DFT results

fluorite-type ScH₂ [Fm-3m, cubic]
functional: derived from r2SCAN and from the RPA on formation and cohesion (on PBE's orbitals)
formation energy correction (RPA): 0.07 eV per atom

Be2SeS [Pna21]
functional: HSE
heat of formation: -1.05 eV per atom

NiMn₂Cl₆ [Pnnm, orthorhombic]
functional: r2SCAN+U+rVV10
maximum altermagnetic spin splitting: 0.30 eV
average altermagnetic (AM) splitting of opposite-spin bands: 0.067 eV
stabilization energy of the best altermagnetic state over the best non-altermagnetic state: 8.5 meV per magnetic atom

NaNbS₆ [Cc, monoclinic]
functional: r²SCAN
net magnetization: 0.00 μB/atom

Na3AuO2 [P42/mnm]
functional: r²SCAN
net magnetization: 0.00 μB/atom

BaMnCuAs2 [I-4m2]
functional: r²SCAN
density ρ: 6.09 g/cc
atomisation energy per atom: 3.78 eV per atom
electronic density of states at the Fermi level N(EF): 0.253 per eV per atom

KVMoCl₆ [P3, trigonal]
functional: r2SCAN+rVV10
atomic volume: 26.8 Å³ per atom

KFe₂AuTe₄ [P2, monoclinic]
functional: r2SCAN linear response
paramagnetic Curie temperature θp from linear-response theory: -1603 K

Pb₂IF₃ [Cmcm, orthorhombic]
functional: r²SCAN
net magnetization: 0.00 μB/atom

Ba₃Ac₂Sb₂Se₃ [R3m, rhombohedral]
functional: r2SCAN+rVV10
net magnetization: 0.00 μB/atom

Ba₂SrY₄O₉ [R3, rhombohedral]
functional: r²SCAN
average sound velocity vm: 3.43 km/s
maximum sound velocity over all directions: 6.34 km/s
lowest elastic wave velocity along any direction: 2.68 km/s
longitudinal acoustic impedance of the polycrystalline aggregate: 31.4 MRayl
Cahill–Watson–Pohl κL,min at T = 300 K: 0.90 W/m-K

tetragonal ZrOS [P4/nmm, tetragonal]
functional: HSE
heat of formation: -2.67 eV per atom